Formula & System & Functional & Remark & Relaxed depth of the Ne that stays, relative to the highest host atom, positive downward [Å] & Distance from the Ne that stays to the nearest F atom (after relaxing) [Å] & N_broken, slab bonds still broken between remaining atoms after relaxing & Number of bonds formed in the slab between the remaining atoms after relaxation \\
\hline
fluorinated (-111) facet of m-HfO2 carrying 18.3 F per nm² & one impact of a neutral 25 eV Ne atom, impinging normally, impact parameters 1.14 Å (F, 1.0 Å above the top) and 1.30 Å (Hf, 0.5 Å below the top), slab 0 K & r²SCAN molecular dynamics & not checked against measurements; one trajectory, not a mean & 2.1 & 2.16 & 2 & 1 \\